Calculated properties

When Al/Al(111), single adatom at a B-type step with alternating Al and Ag edge atoms is calculated with transition-state theory on r2SCAN+rVV10 (remark: this method missed its lab check on barriers; the adatom is metastable, as it's lower once it enters or rearranges the surface; the added element's arrangement is assumed; the prefactor is assumed, and may be tenfold off; only a scale, as the barrier is under 3 kT), the per-path rate constant for interlayer exchange down the step at 250 °C is 1.2e+11 s⁻¹ and the per-path rate constant for interlayer exchange down the step at 400 °C is 2.3e+11 s⁻¹.
When a single Rh adatom at a close-packed step of Ag(100) is calculated with transition-state theory on PBEsol with r2SCAN+rVV10's prefactor (remark: the same calculation in r2SCAN+rVV10 missed its lab check on barriers; the adatom is metastable, as it's lower once it enters or rearranges the surface; the prefactor is assumed, and may be tenfold off), the per-path rate constant for interlayer exchange down the step at 25 °C is 1e+06 s⁻¹, the per-path rate constant for interlayer exchange down the step at 100 °C is 2.2e+07 s⁻¹, the per-path rate constant for interlayer exchange down the step at 250 °C is 6.9e+08 s⁻¹ and the per-path rate constant for interlayer exchange down the step at 400 °C is 4.7e+09 s⁻¹.
We ran transition-state theory on r2SCAN+rVV10 on a single Mo adatom at an A step (with a square microfacet) of Os(0001) (remark: this method missed its lab check on barriers; the prefactor is assumed, and may be tenfold off) and found that its per-path rate constant for interlayer exchange down the step at 25 °C is 1e-05 s⁻¹, its per-path rate constant for interlayer exchange down the step at 100 °C is 0.034 s⁻¹, its per-path rate constant for interlayer exchange down the step at 250 °C is 340 s⁻¹ and its per-path rate constant for interlayer exchange down the step at 400 °C is 57000 s⁻¹.
When a single tin adatom at the B-type step edge, with its triangular microfacet, on hafnium (0001) is calculated with transition-state theory on r2SCAN+rVV10 with PBEsol's prefactor (remark: this method missed its lab check on barriers; the program warned about an electronic state; the slab's magnetism may be an artefact; the prefactor is assumed, and may be tenfold off), the per-path rate constant for interlayer exchange down the step at 25 °C is 9.8e+09 s⁻¹ and the per-path rate constant for interlayer exchange down the step at 100 °C is 2.8e+10 s⁻¹.
We ran transition-state theory on RPBE with r2SCAN+rVV10's prefactor on the Mn monomer at an A step (square microfacet) on Re(0001) (remark: the same calculation in r2SCAN+rVV10 missed its lab check on barriers; functionals disagree on its spin; the prefactor is assumed, and may be tenfold off) and found that its per-path rate constant for interlayer exchange down the step at 25 °C is 0.33 s⁻¹, its per-path rate constant for interlayer exchange down the step at 100 °C is 120 s⁻¹, its per-path rate constant for interlayer exchange down the step at 250 °C is 90000 s⁻¹ and its per-path rate constant for interlayer exchange down the step at 400 °C is 3.6e+06 s⁻¹.
We ran transition-state theory on r2SCAN+rVV10 with PBEsol's prefactor on the Nb monomer at an A step (square microfacet) on Ru(0001) (remark: this method missed its lab check on barriers; the slab's magnetism may be an artefact; the prefactor is assumed, and may be tenfold off) and found that its per-path rate constant for interlayer exchange down the step at 25 °C is 7.3e+07 s⁻¹, its per-path rate constant for interlayer exchange down the step at 100 °C is 6e+08 s⁻¹, its per-path rate constant for interlayer exchange down the step at 250 °C is 6.7e+09 s⁻¹ and its per-path rate constant for interlayer exchange down the step at 400 °C is 2.6e+10 s⁻¹.